Computed values

Within GGA-PBEsol, the band of the Si-O stretch of OH bonded to Si (mixed with the bend of OH bonded to Si; motion of the slab's own bonds; 5 modes per cell) at the reacting site before the step O-H* + InMe3 → O-InMe2* + CH4 on α-cristobalite SiO2(101) surface with 4.9 single silanol groups per nm² (cell area 1.6 nm²) (remark: not checked against measurements; rough, from few k-points) is found to have an in-plane IR intensity per cell (x + y) of 610 km/mol.